DFT results

NiAl(110) surface carrying 4.3 Cl atoms per nm² on its terrace, etch step *NiCl + *Cl → NiCl2(g) (the Ni is an adatom, and takes Cl from the terrace), 0.92 nm² cell
functional: r2SCAN+rVV10
r(Ni-Cl) at the TS, bond formed: 2.85 Å
r‡(Ni-Cl), shorter of two cleaved bonds: 3.97 Å
Ni-Cl distance at the transition state, a bond that the reaction breaks, longer of two: 5.73 Å
r(Al-Cl) at the TS, bond broken: 3.88 Å
lower bound on the magnitude of the transition-state imaginary frequency: 39 1/cm